Calculated properties

Au2Cu8Si (C2/m) by SevenNet-l3i5 (machine-learned potential) → enthalpy of formation -0.02 eV atom⁻¹
ordered Al0.5Ga1.5Te5 (P1) by PET-OMAD-S+D3(BJ) (machine-learned potential) → enthalpy of formation -0.20 eV atom⁻¹
Co2Ir12Ni (I4/m) by PET-OMat-S (machine-learned potential) → enthalpy of formation 0.00 eV atom⁻¹
Al6NiZn2 (P-62m) by HSE06 (remark: doubtful: it includes the strain energy of another functional's geometry) → enthalpy of formation -0.14 eV atom⁻¹
AlGa3In2SeTe5 (Cm) by r2SCAN+D3(BJ) → enthalpy of formation -0.46 eV atom⁻¹
AgSTeY (P21) by PBEsol → enthalpy of formation -1.12 eV atom⁻¹
CoFeMn2Ni2Pd2 (P2/m) by PBEsol (remark: doubtful) → enthalpy of formation 0.06 eV atom⁻¹
ScSe3Zr (P-6c2) by PBEsol → enthalpy of formation -1.53 eV atom⁻¹
α-BW by HSE06 (remark: doubtful: it includes the strain energy of another functional's geometry) → enthalpy of formation -0.39 eV atom⁻¹; vs experiment: formation enthalpy -71.1 kJ/mol (tetragonal, 298 K)
Au2Cu4Pt3 (C2/m) by PBEsol → enthalpy of formation -0.08 eV atom⁻¹
PbSSnTe (P21/m) by TM (remark: doubtful: it includes the strain energy of another functional's geometry) → enthalpy of formation -0.42 eV atom⁻¹
Sc2CS (P63/mmc) by r2SCAN+rVV10 → enthalpy of formation -1.64 eV atom⁻¹
ordered Ge2.5Si1.5C (Imm2) by HSE06 (remark: doubtful: it includes the strain energy of another functional's geometry) → enthalpy of formation 0.41 eV atom⁻¹
Mg2S4SeZn3 (Imm2) by r²SCAN → enthalpy of formation -1.21 eV atom⁻¹
GePdPt (P3m1) by PBEsol → enthalpy of formation -0.43 eV atom⁻¹
HfMg4O12Ti2Zr (R3) by PBEsol → enthalpy of formation -3.14 eV atom⁻¹
Ge2NbSi2Ti (C2) by PBEsol → enthalpy of formation -0.55 eV atom⁻¹
MoNb2TaW2 (Cmmm) by r²SCAN → enthalpy of formation -0.06 eV atom⁻¹
RbTlCdSe2 (C2/m) by HSE06 (remark: doubtful: it includes the strain energy of another functional's geometry) → enthalpy of formation -0.82 eV atom⁻¹
Ge4LaNi2Y (Amm2) by SevenNet-0 (machine-learned potential) → enthalpy of formation -0.77 eV atom⁻¹
BaCu2P4 (Fddd) by r²SCAN → enthalpy of formation -0.58 eV atom⁻¹
Ag2SiTe3 (Cmc21) by r²SCAN → enthalpy of formation -0.10 eV atom⁻¹
HfVS2Se2 (Pm) by r2SCAN+D3(BJ) → enthalpy of formation -1.29 eV atom⁻¹
C2Sn5Pb (Pmm2) by OFR2 (remark: doubtful: it includes the strain energy of another functional's geometry) → enthalpy of formation 0.62 eV atom⁻¹